Computed values

DFT-PBE predicts that Ti3CrN4 [Pm-3m] (remark: doubtful: it includes the strain energy of another functional's geometry) has an E_f of -1.37 eV/atom.

PET-OMat-S (machine-learned potential) gives MoTa2 [P-3m1] an E_f of -0.10 eV/atom.

DFT-PBEsol gives SrPbSn2O6 [P4/mmm] an E_f of -1.85 eV/atom.

PBE+U predicts that AgFe2Co3O8 [R3m] has an E_f of -1.28 eV/atom.

PBE+D3(BJ) predicts that ZrMoS3Te [P3m1] has an E_f of -0.96 eV/atom.

DFT-PBEsol gives TaNb3C4 [Pmm2] an E_f of -0.58 eV/atom.

DFT-PBE gives ZrMnFe [Cm] an E_f of -0.21 eV/atom.

DFT-PBE gives TbFe8NiSi2 [I41/amd] an E_f of -0.25 eV/atom.

DFT-PBEsol predicts that Ge5S2Se3 [C2/m] has an E_f of -0.25 eV/atom.

PBE+D2 predicts that delta-MoN [P63mc] (remark: doubtful: it includes the strain energy of another functional's geometry) has an E_f of -0.56 eV/atom. In experiments on MoN (phase not stated), the formation enthalpy is -17 kcal/mol.

DFT-PBEsol predicts that YSc2In2N5 [P-1] has an E_f of -1.08 eV/atom.

DFT-PBE predicts that Cs2SiBrI5 [I4mm] has an E_f of -1.22 eV/atom.

SevenNet-0 (machine-learned potential) gives Pb2SbNbO6 [Amm2] an E_f of -1.68 eV/atom.

PET-OMat-S (machine-learned potential) gives GePbCSn [P3m1] an E_f of 0.79 eV/atom.

PET-OMAD-S (machine-learned potential) gives Mg2PbPBr3 [P4/mmm] an E_f of -0.90 eV/atom.

DFT-PBE gives Si3P4 [P63/m] an E_f of 0.08 eV/atom.

WC gives HfVO4 [P-4m2] (remark: doubtful: it includes the strain energy of another functional's geometry) an E_f of -2.94 eV/atom.

DFT-PBEsol gives Li2PBiO6 [R3] an E_f of -1.71 eV/atom.

DFT-PBE gives In2GaAlS6 [P-6m2] an E_f of -0.60 eV/atom.

DFT-PBEsol gives Mg4As2S [P3m1] an E_f of -0.56 eV/atom.

PET-OMat-S (machine-learned potential) predicts that Mn2NCl [P3m1] has an E_f of -0.39 eV/atom.

DFT-r2SCAN gives Sr2GaTaO6 [P4/mcc] (remark: doubtful: it includes the strain energy of another functional's geometry) an E_f of -3.05 eV/atom.

DFT-PBEsol predicts that V2AuGa [P4/mmm] (remark: doubtful) has an E_f of -0.12 eV/atom.

WC gives HfTi2VSi4 [Pmm2] (remark: doubtful: it includes the strain energy of another functional's geometry) an E_f of -0.48 eV/atom.